amorphous InGaZnO4 (cooled at 270 K/ps), In atom (with a share of the trapped electrons; neighbours O at 2.11, 2.14, 2.16 and 2.19 Å; nearest metal In at 2.85 Å; 4.11 Å from the defect) at interstitial H (charge -1; as a hydroxyl; nearest metals Ga at 2.2 Å, In at 2.6 Å, In at 2.6 Å, Zn at 2.9 Å and In at 3.4 Å) | HSE06 ΔSCF on r²SCAN geometries (remark: not checked against measurements; a learned potential made the glass; it may ionize in a larger cell; metals trap two of the electrons, and in HSE06 such forms are almost never as stable as charge +1; without the cell's charged background, about 0.2 eV higher per unit of positive charge) | In 3d core-level binding energy shift relative to the In average in the defect-free film -0.34 eV